Computed values

formula, space group, theory, electronic density of states at the Fermi level N(EF) [per eV per atom]
AlGe, "Cm, No. 8", r2SCAN, 0.22